Simulation summary

At the hybrid DFT (HSE06) level, tetragonal Ta8In (I4/mmm, No. 139) shows a V/N of 18.5 Å^3/atom.
According to DFT (r2SCAN), hexagonal Al3PAs2 (P63mc, No. 186) has a V/N of 22.1 Å^3/atom.
At the DFT (r2SCAN) level, tetragonal TiIr2Zn (P4/mmm, No. 123) shows a V/N of 14.1 Å^3/atom.
At the DFT (PBEsol) level, KInC2O6 (R-3) (+1.6% biaxial strain in the (0001) plane) shows a V/N of 13.3 Å^3/atom.